[r²SCAN, with a core hole] CaCu2P2 (I4/mmm), element: P: mean P 2p3/2 core-level binding energy from core-hole calculations = 129.20 eV, span of 2p3/2 XPS binding energies over all phosphorus sites = 0.00 eV